Simulation summary

crystal & symmetry & system & method & remark & result \\
\hline
diamond cubic Si & Fd-3m & Sn on Si's site next to interstitial Cr & HSE06 hybrid DFT & - & total magnetization for charge state q = +1 5 μB \\
monoclinic HfO2 & P21/c & La on Hf's site next to interstitial H & HSE06 hybrid DFT & - & total magnetization for charge state q = +1 1 μB; total magnetization for charge state q = 0 0 μB; total magnetization for charge state q = -2 0 μB \\
monoclinic zirconium oxide & - & nearest-neighbor Al_Zr–Ga_Zr pair & HSE06 hybrid DFT & the host may rearrange around Al_Zr–Ga_Zr(+2) & total magnetization for charge state q = +2 2 μB \\
ordered Hf0.5Zr0.5O2 & Pc & nearest-neighbor Mg_Hf–Y_Zr pair, an ordered alloy & HSE06 hybrid DFT & - & total magnetization for charge state q = -1 0 μB; total magnetization for charge state q = -3 0 μB \\
theta-aluminium oxide & - & nearest-neighbor Mg_Al–v_Al pair & HSE06 hybrid DFT & Mg_Al–v_Al(-3) may not be converged; Mg_Al–v_Al can rearrange into a lower defect & total magnetization for charge state q = -3 1 μB \\
hexagonal lanthanum(III) oxide & - & nearest-neighbor Ge_La–v_O pair & HSE06 hybrid DFT & - & total magnetization for charge state q = +3 0 μB; total magnetization for charge state q = +1 0 μB; total magnetization for charge state q = -1 0 μB; total magnetization for charge state q = -3 0 μB \\
beta-Ga2O3 & C2/m & C on O's site next to F on O's site & HSE06 hybrid DFT & - & total magnetization for charge state q = +1 0 μB; total magnetization for charge state q = -1 0 μB \\
4H-carborundum & P6_3mc & nearest-neighbor Cl_C–v_C pair & HSE06 hybrid DFT & - & total magnetization for charge state q = +3 0 μB; total magnetization for charge state q = +2 1 μB \\